Computed values

Formula	Symmetry	System	Theory	Result
Sc2Re2BC2	P1	-	r2SCAN	density of states within about 0.4 eV of the Fermi energy 0.378 states/eV per atom
La2 Li1 Nb1 O6	P2$_{1}$/c, #14	-	PBEsol	formation energy -3.15 eV/atom
MgHf2Ni9	P4/mmm	-	BEEF-vdW	magnetic moment 0.07 μB/atom
AgNi8In3	R3m	-	PBEsol	density of states within about 0.4 eV of the Fermi energy 1.087 states/eV per atom
CaZnSiGeN4	I-4	-	HSE06	mean atomic volume 11.9 Å³/atom
Co8 Pt1	I4/mmm, #139	+1% [110] uniaxial strain	r2SCAN	density of states within about 0.2 eV of the Fermi energy 0.784 states/eV per atom; spin polarization around the Fermi energy -67.50 %; largest local magnetic moment (spin contribution) 1.894 Bohr magnetons
Cd1 Cl6 K4	R$\bar{3}$c, #167	-	PBEsol	calculated lowest direct bandgap 4.165 eV
β-Ge$_{3}$N$_{4}$	P6$_{3}$/m, #176	under +3.6% shear between [1$\bar{1}$00] and [11$\bar{2}$0]	DD-r2SCANH	calculated VBM–CBM gap 4.34 eV